Simulation summary

- YSi on a BP(110) substrate: r2SCAN interface energy 0.535 J/m²
- Ta on an AlSb(110) substrate: r2SCAN interface energy 0.889 J/m²
- TiSi on an InP(001) substrate: r2SCAN interface energy 0.551 J/m²
- Pb on a BP(110) substrate: r2SCAN interface energy 1.62 J/m²
- Pt₂Si on an InGaAs₂(001) substrate: r2SCAN interface energy 0.905 J/m²
- Sm on CdZnTe2(001): r2SCAN interface energy -2.54 J/m²
- HfN on BeTe(110): r2SCAN interface energy 1.18 J/m²
- silver–rhenium interface: r2SCAN interface energy 1.59 J/m², work of separation 2.07 J/m²
- Ti on an InAlP₂(110) substrate: r2SCAN interface energy -1.36 J/m²
- Hf on GaP(001): r2SCAN interface energy -1.46 J/m²
- TiGe₂ on a Ge(001) substrate: r2SCAN interface energy 1.20 J/m²
- Al on BAs(110): r2SCAN interface energy 0.954 J/m²